Simulation summary

Au$_{4}$Ba$_{3}$Ga$_{4}$ [Immm, no. 71]; DFT (r2SCAN); incompressibility: 55 GPa
Au$_{3}$Ni$_{3}$Te$_{8}$ [R-3m, no. 166]; r2SCAN+rVV10; average Bader volume of Ni: 12.5 Å3; average Bader volume of Au: 26.4 Å3; average Bader volume of Te: 28.6 Å3
ordered RhIn$_{0.5}$Ga$_{0.5}$ [P4/mmm, no. 123]; DFT (r2SCAN); optical dielectric constant (real part, 633 nm): 2.1; imaginary relative permittivity (2nk) at 633 nm: 15
AuKTe [Pmma, no. 51]; r2SCAN+rVV10; NN Au–Te separation: 2.63 Å; NN K–Au separation: 3.50 Å